amorphous SiO2 with a surface concentration of 1.4 free –OH sites/nm², etch step (*O)2SiF2 + HCl(g) → (*O)SiClF2 + *OH (HCl breaking the Si-O back bond; once the site has reacted with 1 HF), Si site, starting coordination 2 F (1.58, 1.58 Å) + 2 O (1.59, 1.61 Å), rupture of the 1.59 Å bond, lateral cell area 1.45 nm² | transition-state theory on rev-vdW-DF2//r2SCAN+rVV10 (remark: r2SCAN+rVV10 missed its lab check on barriers; one patch of a glass that a learned potential made; one site of one small amorphous model; the surface is metastable, as it has a lower form) | log10 of the elementary-step rate per free surface site in s⁻¹ from the gas at p = 1 Torr and T = 25 °C -15.8 | log10 of the elementary-step rate per free surface site in s⁻¹ from the gas at p = 1 Torr and T = 250 °C -8.4 | log10 of the elementary-step rate per free surface site in s⁻¹ from the gas at p = 1 Torr and T = 600 °C -4.3 | log₁₀ of the surface reaction rate constant k (s⁻¹) from the adsorbed state at 25 °C -11.4 | log₁₀ of the surface reaction rate constant k (s⁻¹) from the adsorbed state at 250 °C -1.7 | log₁₀ of the surface reaction rate constant k (s⁻¹) from the adsorbed state at 600 °C 3.4
Si(110) with all top-layer Si atoms singly H-terminated, reaction Si-H* + InMe3 → Si-InMe2* + CH4 (ligand exchange on a hydrogen-ended surface), simulation box cross-sectional area: 1.25 nm2 | transition-state theory on HSE06-D3(BJ)//r2SCAN+rVV10 with a ωB97M-V cluster correction (remark: not checked against measurements) | common logarithm of the reaction rate in s⁻¹ per open site under 1 Torr of reactant gas at 100 °C -14.5 | common logarithm of the reaction rate in s⁻¹ per open site under 1 Torr of reactant gas at 200 °C -11.4 | common logarithm of the reaction rate in s⁻¹ per open site under 1 Torr of reactant gas at 300 °C -9.4 | common logarithm of the reaction rate in s⁻¹ per open site under 1 Torr of reactant gas at 400 °C -7.9 | log10 k for the surface reaction of the adsorbed reactant (k in s⁻¹, 100 °C) -8.2 | log10 k for the surface reaction of the adsorbed reactant (k in s⁻¹, 200 °C) -3.9
Ge(110) terminated with one F per outermost Ge atom, etch step (*Ge)GeF3 + H(g) → *Ge• + GeHF3(g) (H• breaking the last Ge-Ge back bond; once the site has reacted with 2 F2), periodic surface cell, 1.36 nm² in area | transition-state theory on HSE06-D3(BJ)//r2SCAN+rVV10 with a ωB97M-V cluster correction (remark: r2SCAN+rVV10 missed its lab check on barriers; a barrierless path may exist; its electronic state is in doubt; semilocal DFT tends to lower or remove radicals' barriers) | log10 of the gas-surface reaction rate per open site in s⁻¹ at 1 Torr and 25 °C, gas phase as the initial state -7.5 | log10 of the gas-surface reaction rate per open site in s⁻¹ at 1 Torr and 250 °C, gas phase as the initial state -2.1 | log10 of the gas-surface reaction rate per open site in s⁻¹ at 1 Torr and 600 °C, gas phase as the initial state 0.8
β-Si3N4(0001) surface with 6.0 F atoms and 6.0 NH groups per nm², etch step (*N)SiF3 + COF2(g) → *N(COF) + SiF4(g) (COF2 breaking the last Si-N back bond; once the site has reacted with 2 HF), simulation box with 1.50 nm² in-plane area | transition-state theory on HSE06-D3(BJ)//r2SCAN+rVV10 with a ωB97M-V cluster correction (remark: r2SCAN+rVV10 missed its lab check on barriers) | log10 of the elementary-step rate per free surface site in s⁻¹ from the gas at p = 1 Torr and T = 25 °C -42.1 | log10 of the elementary-step rate per free surface site in s⁻¹ from the gas at p = 1 Torr and T = 250 °C -24.0 | log10 of the elementary-step rate per free surface site in s⁻¹ from the gas at p = 1 Torr and T = 600 °C -14.1 | log₁₀ of the surface reaction rate constant k (s⁻¹) from the adsorbed state at 25 °C -36.3 | log₁₀ of the surface reaction rate constant k (s⁻¹) from the adsorbed state at 250 °C -16.2 | log₁₀ of the surface reaction rate constant k (s⁻¹) from the adsorbed state at 600 °C -5.5